Simulation summary

According to a collision-limit estimate on ωB97M(2)//PBE0-D3(BJ) with Lindemann falloff, the gas-phase reaction CF2CCHCCF → CFCCHCCF + F (remark: not checked against measurements) has a log10 of an upper bound on the rate constant in s⁻¹ at 300 °C, in 100 Pa of N<sub>2</sub> of -23.7.

According to a collision-limit estimate on r2SCAN-D4//PBE0-D3(BJ) with Lindemann falloff, the gas-phase reaction [CH3][N]1[SiH]2[N]([CH3])[C]12[CH3] → [CH3][N]1[Si]2[N]([CH3])[C]12[CH3] + H (remark: not checked against measurements) has a log10 of an upper bound on the rate constant in s⁻¹ at 300 °C, in 100 Pa of N<sub>2</sub> of -9.7.

At the a collision-limit estimate on ωB97M(2)//PBE0-D3(BJ) with Lindemann falloff level, the gas-phase reaction Ru(C2H5)Cp(CO)2 → RuCp(CO)2 + C2H5 (remark: not checked against measurements) shows a log10 of an upper bound on the rate constant in s⁻¹ at 300 °C, in 100 Pa of N<sub>2</sub> of -1.4.

At the a collision-limit estimate on CCSD(T)//PBE0-D3(BJ) with Lindemann falloff level, the gas-phase reaction Al(N(CH3)2)2Cl → Al(N(CH3)2)Cl + N(CH3)2 (remark: not checked against measurements) shows a log10 of an upper bound on the rate constant in s⁻¹ at 300 °C, in 100 Pa of N<sub>2</sub> of -15.1.

At the a collision-limit estimate on ωB97M(2)//PBE0-D3(BJ) with Lindemann falloff level, the gas-phase reaction SiI3N(CH3)2 → SiI2N(CH3)2 + I (remark: not checked against measurements) shows a log10 of an upper bound on the rate constant in s⁻¹ at 300 °C, in 100 Pa of N<sub>2</sub> of -9.1.

According to a collision-limit estimate on ωB97M-V//PBE0-D3(BJ) with Lindemann falloff, the gas-phase reaction Pt(MeCp)(CH3)3 → Pt(MeCp)(CH3)2 + CH3 (remark: not checked against measurements) has a log10 of an upper bound on the rate constant in s⁻¹ at 300 °C, in 100 Pa of N<sub>2</sub> of -0.8.

At the a collision-limit estimate on PBE0-D3(BJ) with Lindemann falloff level, the gas-phase reaction cyclo[C(CH3)CH2CH2CH2CH] → cyclo[C(CH3)CHCH2CH2CH] + H (remark: not checked against measurements) shows a log10 of an upper bound on the rate constant in s⁻¹ at 300 °C, in 100 Pa of N<sub>2</sub> of -13.6.

According to a collision-limit estimate on CCSD(T)//PBE0-D3(BJ) with Lindemann falloff, the gas-phase reaction Al(CH3CH(CH3)O)Cl2 → Al(CH3CH(CH3)O)Cl + Cl (remark: not checked against measurements) has a log10 of an upper bound on the rate constant in s⁻¹ at 300 °C, in 100 Pa of N<sub>2</sub> of -27.3.

At the a collision-limit estimate on ωB97M-V//PBE0-D3(BJ) with Lindemann falloff level, the gas-phase reaction SiI4 → SiI3 + I (remark: not checked against measurements) shows a log10 of an upper bound on the rate constant in s⁻¹ at 300 °C, in 100 Pa of N<sub>2</sub> of -8.5.

According to a collision-limit estimate on ωB97M(2)//PBE0-D3(BJ) with Lindemann falloff, the gas-phase reaction AlH(N(CH3)2)2 → AlH(N(CH3)2)(CH3N) + CH3 (remark: not checked against measurements) has a log10 of an upper bound on the rate constant in s⁻¹ at 300 °C, in 100 Pa of N<sub>2</sub> of -13.9.

At the a collision-limit estimate on r2SCAN-D4//PBE0-D3(BJ) with Lindemann falloff level, the gas-phase reaction Al(C2H5)2Br → Al(C2H5)Br + C2H5 (remark: not checked against measurements) shows a log10 of an upper bound on the rate constant in s⁻¹ at 300 °C, in 100 Pa of N<sub>2</sub> of -5.9.

According to transition-state theory on r2SCAN-D4//PBE0-D3(BJ) with Lindemann falloff, the gas-phase reaction Al(iPr-amd)(CH3)2 → Al(CH3)3 + CH3CH(CH3)NCNCH(CH3)CH3 (iPr-amd: N,N'-diisopropylacetamidinate) (remark: the same calculation in ωB97M-V missed its lab check on main-group rates; the saddle lies below the separated products; a bond opens before this saddle, over an unknown barrier) has a log10 of an upper bound on the rate constant in s⁻¹ at 300 °C, in 100 Pa of N<sub>2</sub> of -7.5.

At the a collision-limit estimate on r2SCAN-D4//PBE0-D3(BJ) with Lindemann falloff level, the gas-phase reaction AlH(N(CH3)2)2 → Al(N(CH3)2)2 + H (remark: not checked against measurements) shows a log10 of an upper bound on the rate constant in s⁻¹ at 300 °C, in 100 Pa of N<sub>2</sub> of -14.8.

According to a collision-limit estimate on PBE0-D3(BJ) with Lindemann falloff, the gas-phase reaction AlF → Al + F (remark: not checked against measurements) has a log10 of an upper bound on the rate constant in s⁻¹ at 300 °C, in 100 Pa of N<sub>2</sub> of -52.0.

At the a collision-limit estimate on ωB97M(2)//PBE0-D3(BJ) with Lindemann falloff level, the gas-phase reaction AlH2(acac) → AlH(acac) + H (acac: acetylacetonate) (remark: not checked against measurements) shows a log10 of an upper bound on the rate constant in s⁻¹ at 300 °C, in 100 Pa of N<sub>2</sub> of -15.2.

According to a collision-limit estimate on ωB97M(2)//PBE0-D3(BJ) with Lindemann falloff, the gas-phase reaction CHCCHCCF2 → CHCCCCF2 + H (remark: not checked against measurements) has a log10 of an upper bound on the rate constant in s⁻¹ at 300 °C, in 100 Pa of N<sub>2</sub> of -14.6.

At the a collision-limit estimate on CCSD(T)//PBE0-D3(BJ) with Lindemann falloff level, the gas-phase reaction AlCl2F → AlCl2 + F (remark: not checked against measurements) shows a log10 of an upper bound on the rate constant in s⁻¹ at 300 °C, in 100 Pa of N<sub>2</sub> of -44.1.

According to a collision-limit estimate on r2SCAN-D4//PBE0-D3(BJ) with Lindemann falloff, the gas-phase reaction Mo(CH2CHCH2)Cp(CO)2 → Mo(CH2CHCH2)Cp(CO) + CO (remark: not checked against measurements; a ground state's spin is unsure) has a log10 of an upper bound on the rate constant in s⁻¹ at 300 °C, in 100 Pa of N<sub>2</sub> of -2.4.

According to a collision-limit estimate on r2SCAN-D4//PBE0-D3(BJ) with Lindemann falloff, the gas-phase reaction SiH3OCH(CH3)2 → SiH2OCH(CH3)2 + H (remark: not checked against measurements) has a log10 of an upper bound on the rate constant in s⁻¹ at 300 °C, in 100 Pa of N<sub>2</sub> of -16.5.

At the a collision-limit estimate on r2SCAN-D4//PBE0-D3(BJ) with Lindemann falloff level, the gas-phase reaction Co(CO)3(NO) → Co(CO)2(NO) + CO (remark: not checked against measurements; the program warned about an electronic state) shows a log10 of an upper bound on the rate constant in s⁻¹ at 300 °C, in 100 Pa of N<sub>2</sub> of 0.6.

At the a collision-limit estimate on r2SCAN-D4//PBE0-D3(BJ) with Lindemann falloff level, the gas-phase reaction Zn(iPr-amd)(C2H5) → Zn(iPr-amd) + C2H5 (iPr-amd: N,N'-diisopropylacetamidinate) (remark: not checked against measurements) shows a log10 of an upper bound on the rate constant in s⁻¹ at 300 °C, in 100 Pa of N<sub>2</sub> of -3.8.

According to a collision-limit estimate on CCSD(T)//PBE0-D3(BJ) with Lindemann falloff, the gas-phase reaction Al(C2H5)2(acac) → Al(C2H5)(acac) + C2H5 (acac: acetylacetonate) (remark: not checked against measurements) has a log10 of an upper bound on the rate constant in s⁻¹ at 300 °C, in 100 Pa of N<sub>2</sub> of -7.3.

At the a collision-limit estimate on PBE0-D3(BJ) with Lindemann falloff level, the gas-phase reaction Hf(N(CH3)2)3Cp → Hf(N(CH3)2)2Cp + N(CH3)2 (remark: not checked against measurements) shows a log10 of an upper bound on the rate constant in s⁻¹ at 300 °C, in 100 Pa of N<sub>2</sub> of -12.4.

According to a collision-limit estimate on ωB97M(2)//PBE0-D3(BJ) with Lindemann falloff, the gas-phase reaction Al(C2H5)2I → Al(C2H5)2 + I (remark: not checked against measurements) has a log10 of an upper bound on the rate constant in s⁻¹ at 300 °C, in 100 Pa of N<sub>2</sub> of -17.0.

According to a collision-limit estimate on PBE0-D3(BJ) with Lindemann falloff, the gas-phase reaction BBr3 → BBr2 + Br (remark: not checked against measurements) has a log10 of an upper bound on the rate constant in s⁻¹ at 300 °C, in 100 Pa of N<sub>2</sub> of -23.5.

According to a collision-limit estimate on CCSD(T)//PBE0-D3(BJ) with Lindemann falloff, the gas-phase reaction Al(C2H5)3 → Al(C2H5)2 + C2H5 (remark: not checked against measurements) has a log10 of an upper bound on the rate constant in s⁻¹ at 300 °C, in 100 Pa of N<sub>2</sub> of -9.3.

At the a collision-limit estimate on r2SCAN-D4//PBE0-D3(BJ) with Lindemann falloff level, the gas-phase reaction RhH(CO)4 → RhH(CO)3 + CO (remark: not checked against measurements) shows a log10 of an upper bound on the rate constant in s⁻¹ at 300 °C, in 100 Pa of N<sub>2</sub> of 5.5.

At the a collision-limit estimate on CCSD(T)//PBE0-D3(BJ) with Lindemann falloff level, the gas-phase reaction CH2CCHC(CH2)OH → CH2C(OH)CHCCH + H (remark: not checked against measurements) shows a log10 of an upper bound on the rate constant in s⁻¹ at 300 °C, in 100 Pa of N<sub>2</sub> of -14.8.

At the a collision-limit estimate on r2SCAN-D4//PBE0-D3(BJ) with Lindemann falloff level, the gas-phase reaction MoOF2 → MoOF + F (remark: not checked against measurements) shows a log10 of an upper bound on the rate constant in s⁻¹ at 300 °C, in 100 Pa of N<sub>2</sub> of -35.6.

According to a collision-limit estimate on PBE0-D3(BJ) with Lindemann falloff, the gas-phase reaction Al(CH3CH(CH2)CH3)2(EtCp) → Al(CH3CH(CH2)CH3)2 + EtCp (remark: not checked against measurements) has a log10 of an upper bound on the rate constant in s⁻¹ at 300 °C, in 100 Pa of N<sub>2</sub> of -8.7.

According to transition-state theory on ωB97M(2)//PBE0-D3(BJ) with Lindemann falloff, the gas-phase reaction Al(Me-amd)Cl2 → Al(CH3)Cl2 + CH3NCNCH3 (Me-amd: N,N'-dimethylacetamidinate) (remark: the same calculation in ωB97M-V missed its lab check on main-group rates; the saddle lies below the separated products; a bond opens before this saddle, over an unknown barrier) has a log10 of an upper bound on the rate constant in s⁻¹ at 300 °C, in 100 Pa of N<sub>2</sub> of -10.1.

At the a collision-limit estimate on ωB97M-V//PBE0-D3(BJ) with Lindemann falloff level, the gas-phase reaction Co(acac)3 → Co(acac)2 + acac (acac: acetylacetonate) (remark: not checked against measurements; the products need a change of spin) shows a log10 of an upper bound on the rate constant in s⁻¹ at 300 °C, in 100 Pa of N<sub>2</sub> of 6.5.